Task: estimate the GGA-PBEsol result for orthorhombic PtPdRb4H4 (Cmmm).
Answer: shear sound speed (polycrystalline) 1.343 km/s and Debye temperature from elastic constants 157.6 K

Q: What does GGA-PBEsol give for triclinic In2ZnS2Se2 (P1)?
A: The shear sound speed (polycrystalline) is 1.984 km/s and the Debye temperature from elastic constants is 224.9 K.